When In2O [Imma] is calculated with GGA-PBEsol, the formation enthalpy is -0.53 eV/atom.